Simulation summary

We ran PBE on Hg6Se5Te (space group P3m1) (on the lattice of Cd6Se5Te) and found that its average nearest-neighbor distance ⟨d_NN⟩ is 2.699 Å and its average Hg-site bond length (4 nearest neighbors) is 2.716 Å. We ran PBEsol on Ga6N5P (space group P3m1) (+3% biaxial strain in the (0001) plane, other dimensions held) and found that its average nearest-neighbor distance ⟨d_NN⟩ is 1.999 Å, its shortest Ga–X distance (X in the first shell) is 1.960 Å and its longest Ga bond length in the first coordination shell is 2.035 Å. When NbSnSe2Te2 (space group P2/m) (biaxially strained by -4.5% in the (001) plane, cell otherwise fixed) is calculated with PBE+D3(BJ), the average nearest-neighbor distance ⟨d_NN⟩ is 2.661 Å, the shortest Te–X distance (X in the first shell) is 2.767 Å and the longest Te bond length in the first coordination shell is 2.946 Å. When Ag2Cu3InSn2 (space group Pm) ([001]–[010] shear strain: +1.5%) is calculated with r2SCAN, the average nearest-neighbor distance ⟨d_NN⟩ is 2.646 Å, the shortest In–X distance (X in the first shell) is 2.746 Å and the longest In bond length in the first coordination shell is 2.941 Å. We ran r2SCAN on LaBiAl2O6 (space group P4_2/mcm) (biaxially strained by -3% in the (001) plane, cell otherwise fixed) and found that its average nearest-neighbor distance ⟨d_NN⟩ is 1.980 Å, its shortest Bi–X distance (X in the first shell) is 2.461 Å and its longest Bi bond length in the first coordination shell is 2.828 Å. We ran r2SCAN on Zr2N (space group P4_2/mnm) (constrained to the Ti2N lattice) and found that its average nearest-neighbor distance ⟨d_NN⟩ is 2.045 Å and its average Zr-site bond length (3 nearest neighbors) is 2.079 Å. When Sb5Sn (space group R32) (constrained to the Au5Sn lattice) is calculated with PBEsol, the average nearest-neighbor distance ⟨d_NN⟩ is 2.931 Å and the average Sb-site bond length (12 nearest neighbors) is 2.934 Å. When Hf2S3Se (space group P3m1) (on the lattice of Mo2S3Se) is calculated with PBE+D3(BJ), the average nearest-neighbor distance ⟨d_NN⟩ is 2.492 Å and the average Hf-site bond length (6 nearest neighbors) is 2.512 Å. When an isolated sheet of MoReS4 is calculated with PBE, the average nearest-neighbor distance ⟨d_NN⟩ is 2.395 Å, the geometric thickness (center to center of the outermost atoms) is 3.270 Å, the cell length a is 3.141 Å, the lattice constant b is 5.563 Å and the average Mo-site bond length (6 nearest neighbors) is 2.427 Å. When an isolated sheet of MoSeTe (uniaxial strain of -3% parallel to the shortest primitive vector) is calculated with PBE, the average nearest-neighbor distance ⟨d_NN⟩ is 2.595 Å, the geometric thickness (center to center of the outermost atoms) is 3.508 Å, the shortest Se–X distance (X in the first shell) is 2.540 Å, the longest Se bond length in the first coordination shell is 2.563 Å and the in-plane lateral strain is 0.622 %. When PtAl (space group Pm-3m) (constrained to the NiAl lattice) is calculated with PBEsol, the average nearest-neighbor distance ⟨d_NN⟩ is 2.483 Å and the average Pt-site bond length (8 nearest neighbors) is 2.483 Å. When CdZn4SSe4 (space group R3m) (+1.5% uniaxial strain along [0001], other dimensions held) is calculated with PBE, the average nearest-neighbor distance ⟨d_NN⟩ is 2.482 Å, the shortest S–X distance (X in the first shell) is 2.376 Å and the longest S bond length in the first coordination shell is 2.456 Å. We ran PBEsol on ordered Mo0.25W0.75 (space group Fm-3m) (constrained to the TaW3 lattice) and found that its average nearest-neighbor distance ⟨d_NN⟩ is 2.752 Å and its average Mo-site bond length (8 nearest neighbors) is 2.752 Å. We ran r2SCAN on ordered PtGe0.125Si0.875 (space group Pm) (biaxially strained by -2.25% in the (010) plane, cell otherwise fixed) and found that its average nearest-neighbor distance ⟨d_NN⟩ is 2.405 Å, its shortest Pt–X distance (X in the first shell) is 2.384 Å and its longest Pt bond length in the first coordination shell is 2.927 Å. When ordered Cd0.5Hg0.5Te (space group P3m1) (biaxially strained by +2% in the (0001) plane, cell otherwise fixed) is calculated with PBEsol, the average nearest-neighbor distance ⟨d_NN⟩ is 2.845 Å, the shortest Hg–X distance (X in the first shell) is 2.854 Å and the longest Hg bond length in the first coordination shell is 2.855 Å. When TaFeGe (space group P-62m) (constrained to the CrFeGe lattice) is calculated with PBEsol, the average nearest-neighbor distance ⟨d_NN⟩ is 2.376 Å and the average Ta-site bond length (11 nearest neighbors) is 2.639 Å.